Q: What does HSE06+D3(BJ) give for Ir1 Se4 Sn1 (P-1)?
A: The calculated E_gap is 0.00 eV.

Q: What does HSE06 give for Hf2CoZnGe2 (P3m1)?
A: The DOS within ~0.2 eV of E_F is 0.436 states/eV per atom.

Task: estimate the r²SCAN+D3(BJ) result for B2 Y3 (R-3m) (in the Y3C2 lattice) (remark: without LO-TO splitting).
Answer: highest-frequency Γ mode without LO–TO splitting 489 1/cm

Task: estimate the PBE0 result for O8 Sn2 Ti1 V1 (Immm).
Answer: bulk elastic modulus 237 GPa

In experiments on BN (hexagonal, P63/mmc), the band gap is 5.97 eV (single crystal).
Task: estimate the HSE06 result for wurtzite BN.
Answer: calculated E_gap 6.53 eV

Task: estimate the PBEsol result for Ge1 Hf4 Pb1 (I422).
Answer: DOS within ~0.2 eV of E_F 0.408 states/eV per atom, Hill-averaged shear modulus G_H 75.27 GPa, VRH Young's modulus 188.8 GPa, elastic stiffness constant C11 213.6 GPa, elastic stiffness constant C12 86.42 GPa and elastic stiffness constant C13 79.29 GPa

Task: estimate the GAM result for Ge2 Pt2 S1 Te1 (P2_1).
Answer: formation energy referenced to the P213 phases of PtGeTe and PtGeS 51.86 meV atom⁻¹

Task: estimate the SevenNet-l3i5 (machine-learned potential) result for Ag2 Mg1 S4 Si1 (I-42m).
Answer: cell volume per atom 22.2 Å³ per atom

Task: estimate the HSE06 result for As1 Ga1 In2 P1 Sb1 (Cm).
Answer: ΔE_f -0.30 eV/atom

Task: estimate the PET-MAD-S 1.6 (machine-learned potential) result for K2 Te1 (Fm-3m) (uniaxially strained by +4.5% along [001]).
Answer: elastic strain energy 5.743 meV atom⁻¹ and uniaxial stress (tension positive) 0.938 GPa

Q: What does HSE06+BSE give for Al3 O8 Sc1 Zn2 (R-3m)?
A: The n(589 nm) with excitonic effects is 1.883.

Q: What does PET-OMAD-S (machine-learned potential) give for In1 N5 Sc2 Y2 (C2/m)?
A: The ΔE_f is -1.52 eV/atom.